[r²SCAN] LaPt2Al9 (space group I41/amd): reflectance (450 nm) = 61 %, reflectance (550 nm) = 63 %, reflectance (633 nm) = 64 %, reflectance (650 nm) = 65 %